compound  method  remark  result
Ge(100) deposited on Ba₂SnO₄(001)  r²SCAN+rVV10  -  work of separation per unit area 1.43 J/m²; smallest cross-interface atomic separation 2.00 Å; interface dipole potential step ΔV 3.65 eV
LuTaO₄(010) deposited on CaGeN₂(110)  r²SCAN+rVV10  -  work of separation per unit area 1.53 J/m²; smallest cross-interface atomic separation 2.07 Å; interface dipole potential step ΔV 0.754 eV
P4/mmm TaRu(110) on R-3m Al4C3(0001)  r²SCAN+rVV10  this method failed a lab check: work of separation  work of separation per unit area 2.36 J/m²
Pd₇Se₄(100) deposited on CoPt(001)  r²SCAN+rVV10  -  work of separation per unit area 3.07 J/m²; smallest cross-interface atomic separation 2.30 Å; work function difference (Pd₇Se₄ minus CoPt) 0.592 eV
P63/m Ti3Se4(10-10) on Pm-3m RuAl(110)  r²SCAN+rVV10  -  work of separation per unit area 1.85 J/m²; smallest cross-interface atomic separation 2.29 Å; work function difference (Ti₃Se₄ minus RuAl) -1.16 eV
Ni(111) deposited on polar orthorhombic hafnia-type HfO₂(110)  r²SCAN+rVV10  this method failed a lab check: a work of adhesion's change between two substrates  interface separation energy 1.89 J/m²; work of adhesion (capped at twice the metal surface energy) 1.89 J/m²; contact angle θ 104 deg
RbAu(110) deposited on hexagonal MoS₂(0001)  r²SCAN+rVV10  -  work of separation per unit area 0.401 J/m²; smallest cross-interface atomic separation 3.31 Å; interface dipole potential step ΔV -1.51 eV
NiS(112̄0) deposited on Cu(111), lattice match 4  r²SCAN+rVV10  -  work of separation per unit area 2.03 J/m²; smallest cross-interface atomic separation 2.23 Å; work function difference (NiS minus Cu) 0.718 eV
Bi₂Se₃(0001) deposited on cubic CdSe(111)A  r²SCAN+rVV10  -  work of separation per unit area 0.321 J/m²; smallest cross-interface atomic separation 2.43 Å; interface dipole potential step ΔV 0.587 eV
TaTe₂(201̄) deposited on HoMg(100)  r²SCAN+rVV10  -  work of separation per unit area 2.01 J/m²; smallest cross-interface atomic separation 2.96 Å; work function difference (TaTe₂ minus HoMg) 1.94 eV
ilmenite-type CaSnO₃(011̄2) deposited on 6H SiC(0001)B  r²SCAN+rVV10  -  work of separation per unit area 2.15 J/m²; smallest cross-interface atomic separation 1.61 Å; interface dipole potential step ΔV -0.774 eV
Ag(111) deposited on YOF(0001)  r²SCAN+rVV10  this method failed a lab check: a work of adhesion's change between two substrates  interface separation energy 0.440 J/m²; work of adhesion (capped at twice the metal surface energy) 0.439 J/m²; contact angle θ 130 deg